Relaxed structures from a DFT study of Sc on Si's site at the Si core of the 30° Shockley partial in SiC (F-43m)

They can include metastable forms and reference structures, such as a clean host or a free molecule. Learned potentials proposed many of the starting structures, and made any amorphous part.

The defect in the perfect supercell (C288ScSi287, charge +1, net moment 2 μB), relaxed in r2SCAN:
576
Lattice="16.0065 -15.0911 0 16.0065 15.0911 0 0 0 12.3218" pbc="T T T"
C 16.007 -13.205 -0.001
Si 17.785 -12.577 0
C 12.449 -10.686 -0.001
C 17.782 -10.692 0
Si 14.228 -10.06 -0.001
Si 19.56 -10.065 -0.001
C 8.892 -8.172 -0.001
C 14.225 -8.174 -0.001
C 19.555 -8.178 0.001
Si 10.67 -7.545 -0.001
Si 16.003 -7.546 -0.001
Si 21.332 -7.55 -0.001
C 10.67 -5.659 -0.001
C 16.001 -5.66 -0.001
C 21.306 -5.661 0.015
Si 7.115 -5.031 -0.001
Si 12.448 -5.032 -0.001
Si 17.778 -5.032 0
C 7.115 -3.145 -0.001
C 12.449 -3.146 -0.001
C 17.782 -3.145 -0.001
C 23.115 -3.141 0.001
C 28.46 -3.141 -0.001
Si 3.56 -2.516 -0.001
Si 8.893 -2.517 -0.001
Si 14.227 -2.518 -0.001
Si 19.56 -2.516 -0.001
Si 24.887 -2.479 0.003
C 3.559 -0.63 -0.001
C 8.893 -0.631 -0.001
C 14.228 -0.632 -0.001
C 19.562 -0.629 -0.001
C 24.888 -0.593 0.015
C 30.238 -0.626 0
Si 0.004 0.001 0
Si 5.337 -0.003 -0.001
Si 10.672 -0.004 -0.001
Si 16.006 -0.003 -0.001
Si 21.339 0.001 0
Si 26.677 0.01 0.001
C 5.335 1.883 -0.001
C 10.672 1.882 -0.001
C 16.007 1.884 -0.001
C 21.34 1.888 -0.001
C 26.677 1.896 0.001
Si 7.114 2.509 0
Si 17.785 2.514 -0.001
Si 23.117 2.52 0.001
Si 28.457 2.519 0
C 7.112 4.396 0
C 12.452 4.393 -0.001
C 17.786 4.401 -0.001
C 23.119 4.406 -0.001
Si 14.231 5.024 0
Si 19.564 5.03 -0.001
Si 24.897 5.032 0
C 8.891 6.912 -0.001
C 14.232 6.913 0.001
C 19.565 6.916 -0.001
Si 10.686 7.472 0.023
Si 16.012 7.544 0
Si 21.343 7.546 -0.001
C 16.015 9.431 -0.001
C 21.344 9.432 -0.001
Si 12.523 10.069 0.024
C 17.789 11.947 -0.001
C 10.838 9.313 0.286
Si 15.117 -12.576 1.54
C 15.115 -10.69 1.54
C 20.452 -10.691 1.54
Si 11.559 -10.059 1.54
Si 16.893 -10.062 1.54
C 11.558 -8.173 1.54
C 16.891 -8.176 1.54
C 22.23 -8.175 1.539
Si 8.003 -7.545 1.54
Si 13.337 -7.546 1.54
Si 18.668 -7.547 1.541
C 8.004 -5.659 1.539
C 13.336 -5.66 1.54
C 18.659 -5.661 1.545
C 24.003 -5.659 1.54
Si 9.781 -5.031 1.539
Si 15.114 -5.032 1.54
Si 20.433 -5.03 1.547
C 4.449 -3.144 1.54
C 9.782 -3.145 1.539
C 15.115 -3.146 1.539
C 20.446 -3.143 1.542
C 25.785 -3.139 1.54
Si 6.227 -2.516 1.54
Si 11.56 -2.518 1.539
Si 16.893 -2.517 1.54
Si 22.224 -2.513 1.541
Si 27.568 -2.514 1.542
C 0.892 -0.628 1.54
C 6.226 -0.63 1.54
C 11.561 -0.632 1.539
C 16.895 -0.63 1.539
C 22.226 -0.625 1.542
C 27.566 -0.628 1.539
Si 2.67 0 1.54
Si 8.004 -0.004 1.54
Si 13.34 -0.005 1.539
Si 18.672 -0.001 1.539
Si 24 0.016 1.549
Si 29.346 0.001 1.54
C 2.669 1.886 1.54
C 8.004 1.883 1.54
C 13.341 1.881 1.539
C 18.673 1.886 1.539
C 24.004 1.9 1.544
C 29.344 1.887 1.54
Si 4.447 2.514 1.54
Si 9.782 2.507 1.54
Si 15.119 2.511 1.539
Si 20.451 2.516 1.54
Si 25.785 2.52 1.542
C 9.783 4.394 1.54
C 15.12 4.398 1.54
C 20.452 4.402 1.539
C 25.787 4.406 1.54
Si 6.224 5.028 1.54
Si 11.568 4.999 1.548
Si 16.898 5.028 1.54
Si 22.229 5.032 1.54
C 16.899 6.915 1.54
C 22.231 6.919 1.539
Si 8.002 7.542 1.542
Si 13.356 7.533 1.549
Si 18.678 7.545 1.539
C 18.68 9.431 1.539
Si 15.149 10.063 1.548
Si 20.457 10.061 1.539
C 15.124 11.948 1.54
Si 16.903 12.578 1.54
Si 25.769 -5.019 1.606
C 11.582 6.882 1.571
C 13.379 9.423 1.571
C 16.006 -13.205 3.08
Si 17.785 -12.577 3.08
C 12.448 -10.69 3.08
C 17.784 -10.691 3.08
Si 14.226 -10.061 3.08
Si 19.562 -10.062 3.08
C 8.891 -8.173 3.08
C 14.225 -8.175 3.08
C 19.561 -8.175 3.08
Si 10.669 -7.545 3.08
Si 16.003 -7.546 3.08
Si 21.339 -7.546 3.08
C 10.669 -5.659 3.08
C 15.999 -5.661 3.081
C 21.334 -5.659 3.081
Si 7.116 -5.03 3.079
Si 12.447 -5.032 3.079
Si 17.776 -5.031 3.082
Si 23.109 -5.028 3.084
C 7.116 -3.144 3.08
C 12.449 -3.146 3.079
C 17.78 -3.144 3.08
C 23.116 -3.142 3.08
C 28.458 -3.146 3.081
Si 3.561 -2.515 3.08
Si 8.893 -2.517 3.08
Si 14.227 -2.518 3.079
Si 19.558 -2.514 3.081
Si 24.891 -2.507 3.085
C 3.559 -0.629 3.08
C 8.894 -0.631 3.08
C 14.228 -0.633 3.079
C 19.559 -0.628 3.08
C 24.895 -0.623 3.081
C 30.235 -0.63 3.08
Si 0.002 0 3.08
Si 5.337 -0.001 3.08
Si 10.672 -0.005 3.08
Si 16.006 -0.003 3.079
Si 21.336 0.002 3.081
Si 26.675 0.002 3.081
C 5.337 1.886 3.08
C 10.673 1.882 3.08
C 16.007 1.883 3.079
C 21.339 1.889 3.08
C 26.676 1.888 3.08
Si 7.115 2.513 3.08
Si 12.454 2.502 3.082
Si 17.785 2.514 3.079
Si 23.115 2.522 3.083
Si 28.455 2.516 3.08
C 7.115 4.4 3.08
C 12.458 4.387 3.087
C 17.786 4.4 3.079
C 23.118 4.407 3.081
Si 8.894 5.025 3.081
Si 14.235 5.021 3.083
Si 19.564 5.03 3.079
Si 24.897 5.033 3.08
C 8.895 6.915 3.081
C 14.239 6.909 3.086
C 19.566 6.917 3.079
Si 10.674 7.532 3.093
Si 16.017 7.542 3.083
Si 21.343 7.547 3.079
C 10.684 9.422 3.113
C 16.023 9.429 3.087
C 21.345 9.433 3.079
Si 12.463 10.061 3.093
Si 17.798 10.061 3.082
C 17.79 11.947 3.08
Si 14.232 12.576 3.081
Si 15.117 -12.576 4.62
C 15.116 -10.69 4.62
C 20.453 -10.69 4.62
Si 11.558 -10.06 4.62
Si 16.894 -10.061 4.62
C 11.558 -8.174 4.62
C 16.893 -8.175 4.62
C 22.231 -8.175 4.62
Si 8.002 -7.544 4.62
Si 13.336 -7.546 4.62
Si 18.671 -7.546 4.62
C 8.004 -5.658 4.62
C 13.334 -5.66 4.62
C 18.669 -5.66 4.62
C 24.005 -5.658 4.62
Si 9.781 -5.031 4.62
Si 15.111 -5.032 4.62
Si 20.446 -5.03 4.621
Si 25.78 -5.025 4.633
C 4.45 -3.144 4.62
C 9.782 -3.145 4.62
C 15.114 -3.146 4.62
C 20.448 -3.143 4.62
C 25.785 -3.14 4.62
Si 6.227 -2.516 4.62
Si 11.56 -2.518 4.62
Si 16.892 -2.516 4.62
Si 22.226 -2.513 4.622
Si 27.566 -2.515 4.623
C 0.891 -0.629 4.62
C 6.227 -0.629 4.62
C 11.561 -0.632 4.62
C 16.893 -0.63 4.62
C 22.227 -0.626 4.62
C 27.566 -0.629 4.62
Si 2.669 0 4.62
Si 8.005 -0.002 4.62
Si 13.341 -0.007 4.62
Si 18.671 0 4.62
Si 24.005 0.004 4.621
Si 29.345 0 4.62
C 2.669 1.886 4.62
C 8.005 1.885 4.62
C 13.343 1.877 4.62
C 18.672 1.887 4.62
C 24.006 1.891 4.62
C 29.344 1.886 4.62
Si 4.447 2.514 4.62
Si 9.784 2.511 4.62
Si 15.12 2.509 4.621
Si 20.45 2.517 4.62
Si 25.785 2.517 4.62
C 9.784 4.398 4.62
C 15.123 4.395 4.621
C 20.452 4.403 4.62
C 25.786 4.403 4.62
Si 6.225 5.029 4.62
Si 11.565 5.019 4.623
Si 16.9 5.027 4.621
Si 22.228 5.034 4.62
C 11.569 6.907 4.624
C 16.903 6.913 4.621
C 22.231 6.92 4.62
Si 8.002 7.545 4.622
Si 13.346 7.54 4.623
Si 18.68 7.545 4.62
C 13.351 9.427 4.624
C 18.684 9.431 4.62
Si 15.129 10.06 4.623
Si 20.459 10.061 4.62
C 15.121 11.946 4.62
Si 16.9 12.576 4.62
C 10.676 9.429 6.14
C 16.007 -13.205 6.16
Si 17.785 -12.576 6.16
C 12.448 -10.689 6.16
C 17.784 -10.69 6.16
Si 14.226 -10.061 6.16
Si 19.563 -10.061 6.16
C 8.891 -8.172 6.16
C 14.225 -8.175 6.16
C 19.561 -8.175 6.16
Si 10.67 -7.545 6.16
Si 16.003 -7.546 6.159
Si 21.339 -7.545 6.161
C 10.67 -5.659 6.16
C 16 -5.66 6.159
C 21.336 -5.659 6.159
Si 7.116 -5.03 6.16
Si 12.447 -5.031 6.16
Si 17.776 -5.031 6.158
Si 23.114 -5.03 6.163
C 7.116 -3.144 6.16
C 12.449 -3.146 6.16
C 17.781 -3.144 6.159
C 23.116 -3.142 6.16
C 28.458 -3.145 6.16
Si 3.56 -2.515 6.16
Si 8.893 -2.517 6.16
Si 14.227 -2.518 6.16
Si 19.558 -2.514 6.16
Si 24.894 -2.511 6.162
C 3.559 -0.629 6.16
C 8.894 -0.631 6.16
C 14.228 -0.633 6.161
C 19.559 -0.627 6.159
C 24.895 -0.623 6.158
C 30.235 -0.629 6.16
Si 0.001 0 6.16
Si 5.337 -0.001 6.16
Si 10.672 -0.004 6.16
Si 16.006 -0.002 6.161
Si 21.337 0.002 6.159
Si 26.675 0.002 6.161
C 5.337 1.886 6.16
C 10.673 1.882 6.16
C 16.007 1.884 6.161
C 21.339 1.889 6.159
C 26.676 1.888 6.16
Si 7.115 2.514 6.16
Si 12.454 2.504 6.159
Si 17.785 2.514 6.161
Si 23.115 2.522 6.157
Si 28.455 2.516 6.16
C 7.115 4.401 6.16
C 12.457 4.387 6.157
C 17.787 4.4 6.161
C 23.118 4.407 6.159
Si 8.894 5.028 6.161
Si 14.233 5.023 6.16
Si 19.564 5.03 6.161
Si 24.897 5.033 6.159
C 8.894 6.915 6.16
C 14.237 6.91 6.159
C 19.566 6.917 6.161
Si 10.675 7.539 6.16
Si 16.015 7.543 6.16
Si 21.343 7.547 6.161
C 16.023 9.43 6.156
C 21.345 9.433 6.161
Si 12.456 10.058 6.16
Si 17.796 10.06 6.159
C 17.79 11.947 6.16
Si 14.23 12.575 6.161
Si 15.117 -12.576 7.7
C 15.116 -10.69 7.7
C 20.452 -10.691 7.7
Si 11.559 -10.059 7.699
Si 16.894 -10.062 7.699
C 11.559 -8.173 7.7
C 16.891 -8.176 7.699
C 22.229 -8.175 7.701
Si 8.003 -7.545 7.7
Si 13.337 -7.545 7.699
Si 18.669 -7.546 7.699
C 8.004 -5.659 7.7
C 13.336 -5.66 7.7
C 18.66 -5.66 7.695
C 24.006 -5.659 7.7
Si 9.782 -5.031 7.7
Si 15.114 -5.031 7.699
Si 20.436 -5.03 7.694
Si 25.794 -5.036 7.687
C 4.449 -3.144 7.7
C 9.782 -3.145 7.7
C 15.116 -3.146 7.7
C 20.447 -3.143 7.698
C 25.786 -3.141 7.699
Si 6.226 -2.516 7.7
Si 11.56 -2.517 7.7
Si 16.893 -2.516 7.7
Si 22.226 -2.514 7.7
Si 27.565 -2.515 7.701
C 0.892 -0.629 7.7
C 6.226 -0.63 7.7
C 11.561 -0.631 7.7
C 16.895 -0.63 7.701
C 22.227 -0.624 7.698
C 27.566 -0.626 7.7
Si 2.67 0 7.7
Si 8.004 -0.003 7.7
Si 13.34 -0.005 7.701
Si 18.672 0 7.701
Si 24.001 0.015 7.692
Si 29.346 0.001 7.7
C 2.669 1.886 7.7
C 8.004 1.883 7.7
C 13.341 1.881 7.701
C 18.674 1.886 7.701
C 24.005 1.9 7.695
C 29.345 1.887 7.7
Si 4.447 2.514 7.7
Si 9.783 2.51 7.7
Si 15.119 2.512 7.701
Si 20.451 2.516 7.7
Si 25.786 2.52 7.698
C 9.784 4.396 7.699
C 15.12 4.399 7.701
C 20.452 4.403 7.701
C 25.787 4.406 7.699
Si 6.224 5.029 7.701
Si 11.567 5.012 7.693
Si 16.898 5.028 7.701
Si 22.23 5.033 7.7
C 11.575 6.887 7.685
C 16.899 6.915 7.701
C 22.231 6.919 7.701
Si 8.002 7.546 7.702
Si 13.346 7.54 7.696
Si 18.677 7.545 7.701
C 13.373 9.428 7.684
C 18.679 9.431 7.701
Si 15.136 10.06 7.693
Si 20.456 10.061 7.701
C 15.123 11.947 7.699
Si 16.901 12.577 7.7
C 10.759 9.369 9.093
C 16.007 -13.204 9.24
Si 17.785 -12.577 9.24
C 12.449 -10.686 9.24
C 17.783 -10.691 9.24
Si 14.228 -10.059 9.24
Si 19.56 -10.064 9.24
C 8.892 -8.172 9.24
C 14.226 -8.174 9.24
C 19.555 -8.178 9.24
Si 10.67 -7.545 9.24
Si 16.004 -7.546 9.24
Si 21.333 -7.549 9.239
C 10.67 -5.659 9.24
C 16.001 -5.66 9.24
C 21.309 -5.66 9.226
Si 7.115 -5.031 9.24
Si 12.448 -5.031 9.24
Si 17.779 -5.031 9.239
Si 23.092 -5.038 9.238
C 7.115 -3.144 9.241
C 12.449 -3.145 9.241
C 17.782 -3.145 9.24
C 23.116 -3.141 9.239
C 28.46 -3.142 9.239
Si 3.56 -2.516 9.24
Si 8.893 -2.517 9.24
Si 14.228 -2.518 9.241
Si 19.561 -2.516 9.24
Si 24.892 -2.485 9.233
C 3.559 -0.63 9.241
C 8.893 -0.631 9.241
C 14.229 -0.632 9.241
C 19.562 -0.629 9.241
C 24.888 -0.594 9.225
C 30.239 -0.627 9.24
Si 0.003 0.001 9.239
Si 5.337 -0.002 9.24
Si 10.672 -0.004 9.24
Si 16.006 -0.002 9.241
Si 21.34 0.001 9.24
Si 26.676 0.01 9.239
C 5.336 1.884 9.241
C 10.672 1.883 9.24
C 16.007 1.884 9.241
C 21.34 1.889 9.24
C 26.677 1.896 9.239
Si 7.114 2.511 9.24
Si 12.452 2.508 9.241
Si 17.785 2.514 9.241
Si 23.117 2.52 9.239
Si 28.458 2.52 9.24
C 7.113 4.396 9.24
C 12.453 4.394 9.24
C 17.786 4.401 9.241
C 23.119 4.407 9.24
Si 8.892 5.026 9.239
Si 14.23 5.026 9.241
Si 19.564 5.03 9.241
Si 24.897 5.032 9.24
C 8.892 6.913 9.24
C 14.23 6.915 9.241
C 19.565 6.917 9.241
Si 10.681 7.53 9.214
Si 16.01 7.544 9.241
Si 21.342 7.546 9.241
C 16.014 9.431 9.24
C 21.344 9.432 9.241
Si 12.468 10.054 9.213
Si 17.791 10.06 9.241
C 17.789 11.947 9.24
Si 14.232 12.577 9.239
Si 15.122 -12.571 10.78
C 15.117 -10.687 10.781
C 20.445 -10.7 10.781
Si 11.56 -10.059 10.781
Si 16.895 -10.061 10.781
C 11.559 -8.173 10.781
C 16.892 -8.175 10.781
C 22.208 -8.202 10.781
Si 23.979 -7.56 10.775
Si 8.003 -7.545 10.781
Si 13.338 -7.546 10.78
Si 18.669 -7.547 10.78
C 8.004 -5.659 10.781
C 13.336 -5.66 10.781
C 18.664 -5.661 10.781
C 23.833 -5.721 10.78
Si 9.782 -5.031 10.781
Si 15.114 -5.032 10.781
Si 20.441 -5.033 10.779
C 4.449 -3.144 10.781
C 9.782 -3.145 10.781
C 15.116 -3.146 10.781
C 20.449 -3.144 10.781
C 25.787 -2.936 10.78
Si 6.226 -2.517 10.781
Si 11.56 -2.518 10.781
Si 16.894 -2.517 10.781
Si 22.228 -2.515 10.779
Si 27.575 -2.48 10.775
C 0.891 -0.63 10.781
C 6.226 -0.63 10.781
C 11.561 -0.631 10.781
C 16.895 -0.63 10.781
C 22.229 -0.626 10.781
C 27.584 -0.595 10.781
Si 2.669 -0.002 10.781
Si 8.004 -0.003 10.781
Si 13.34 -0.005 10.781
Si 18.673 -0.001 10.781
Si 24.005 0.011 10.78
Si 29.358 0.015 10.78
C 2.666 1.883 10.781
C 8.004 1.883 10.781
C 13.341 1.881 10.781
C 18.674 1.886 10.781
C 24.007 1.897 10.781
C 29.351 1.898 10.781
Si 4.444 2.508 10.781
Si 9.783 2.509 10.78
Si 15.118 2.512 10.781
Si 20.451 2.515 10.781
Si 25.787 2.52 10.781
C 9.782 4.397 10.78
C 15.119 4.399 10.781
C 20.452 4.402 10.781
C 25.787 4.406 10.781
Si 6.215 5.015 10.78
Si 11.562 5.018 10.778
Si 16.897 5.029 10.781
Si 22.23 5.032 10.781
C 11.563 6.91 10.78
C 16.898 6.916 10.781
C 22.231 6.919 10.781
Si 13.344 7.541 10.782
Si 18.677 7.545 10.781
C 13.345 9.43 10.78
C 18.679 9.431 10.781
Si 15.129 10.062 10.778
Si 20.456 10.06 10.781
C 15.121 11.947 10.78
Si 16.901 12.576 10.78
Sc 25.827 -5.047 10.856
Si 23.082 -5.037 12.319
Si 12.452 2.506 12.32
Si 8.89 5.019 12.32
Si 17.793 10.061 12.32
Si 14.238 12.581 12.32
